Simulation summary

Compound & Space group & Case & Theory & Remark & a_iso(²⁷Al) [MHz] & Axial part b of the aluminum-27 hyperfine interaction (A∥ = A_iso + 2b) [MHz] \\
\hline
wurtzite AlN & P63mc & B on Al's site next to S on N's site, charge 0, spin 1/2, about Cs symmetry, nucleus: Al with 4 N at 1.88 to 1.92 Å, 2.49 Å from the atom with the most spin, mean of 2 alike & DD-PBE0 on HSE06 geometries & this charge is never the stable one; the isotropic part lacks core polarization & -9.51 & 5.45 \\
alpha-Al₂O₃ & R-3c & Ta interstitial (Taᵢ), charge -1, spin 1, about C1 symmetry, nucleus: Al with 4 O at 1.81 to 1.91 Å, 2.34 Å from the atom with the most spin & r²SCAN on HSE06 geometries & this charge is never the stable one; the ground state is unsure; the isotropic part lacks core polarization & -31.0 & -1.20 \\